Formula & Symmetry & Case & Theory & Result \\
\hline
Mn$_{3}$FeB$_{2}$ & No. 42 & +2% biaxial strain in the (001) plane & LDA & density of states N(E) averaged over approximately E$_{F}$ ± 0.2 eV 1.064 states/eV per atom; strain energy per atom 7.741 meV per atom; mean in-plane normal stress in the tension-positive convention 7.943 GPa \\
TaHf$_{2}$C$_{3}$ & No. 164 & - & rev-vdW-DF2 & density of states N(E) averaged over approximately E$_{F}$ ± 0.2 eV 0.227 states/eV per atom \\
Ti$_{3}$Si & No. 63 & - & r²SCAN & density of states N(E) averaged over approximately E$_{F}$ ± 0.2 eV 0.853 states/eV per atom \\
Na$_{2}$KAs & No. 160 & on the lattice of KNa2P & GGA-PBEsol & density of states N(E) averaged over approximately E$_{F}$ ± 0.2 eV 0.150 states/eV per atom; ⟨v$_{F}$⟩ 1.437 10⁵ m/s \\
Al$_{3}$NiPtRh & No. 99 & - & LDA & density of states N(E) averaged over approximately E$_{F}$ ± 0.2 eV 0.340 states/eV per atom \\
CuBa$_{2}$O$_{3}$ & No. 71 & -1% uniaxial strain along [001] & LDA & density of states N(E) averaged over approximately E$_{F}$ ± 0.2 eV 0.118 states/eV per atom \\
In$_{4}$NAs$_{2}$Bi & No. 160 & - & r²SCAN & density of states N(E) averaged over approximately E$_{F}$ ± 0.2 eV 0.142 states/eV per atom \\
BiNbTi$_{2}$ & No. 123 & - & MS-B86bl & density of states N(E) averaged over approximately E$_{F}$ ± 0.2 eV 0.801 states/eV per atom; ⟨v$_{F}$⟩ 3.239 10⁵ m/s \\
Fe3Si4 & I4/mmm & - & GGA-PBEsol & density of states N(E) averaged over approximately E$_{F}$ ± 0.2 eV 0.316 states/eV per atom; spin polarization near the Fermi level 70.44 %; Voigt–Reuss–Hill shear modulus 78.97 GPa; VRH-averaged elastic modulus E 211.8 GPa; second-order elastic constant C$_{11}$ 323.8 GPa; second-order elastic constant C$_{12}$ 200.6 GPa \\
Ir$_{5}$Ta & No. 65 & +1.5% biaxial strain in the (001) plane, other dimensions held & GGA-PBEsol & density of states N(E) averaged over approximately E$_{F}$ ± 0.2 eV 0.638 states/eV per atom; strain energy per atom 16.15 meV per atom; mean in-plane normal stress in the tension-positive convention 11.45 GPa \\
ZnSe & Fm-3m & +2% biaxial strain in the (001) plane & TPSS & density of states N(E) averaged over approximately E$_{F}$ ± 0.2 eV 0.325 states/eV per atom; ⟨v$_{F}$⟩ 4.323 10⁵ m/s; strain energy per atom 1.931 meV per atom; mean in-plane normal stress in the tension-positive convention 2.570 GPa \\
MgInP & P3m1 & - & r²SCAN & density of states N(E) averaged over approximately E$_{F}$ ± 0.2 eV 0.128 states/eV per atom \\
Sn$_{6}$CSi$_{3}$ & No. 160 & - & GGA-PBEsol & density of states N(E) averaged over approximately E$_{F}$ ± 0.2 eV 0.322 states/eV per atom \\
MoNbTa$_{2}$P$_{4}$ & No. 25 & - & HSE06 & density of states N(E) averaged over approximately E$_{F}$ ± 0.2 eV 0.275 states/eV per atom \\
YNi3Cu2 & P6/mmm & +1.5% biaxial strain in the (0001) plane, other dimensions held & HSE06 & density of states N(E) averaged over approximately E$_{F}$ ± 0.2 eV 0.412 states/eV per atom; strain energy per atom 5.741 meV per atom; mean in-plane normal stress in the tension-positive convention 4.260 GPa \\
Zr4LiCu & Cmmm & - & LDA & density of states N(E) averaged over approximately E$_{F}$ ± 0.2 eV 0.654 states/eV per atom \\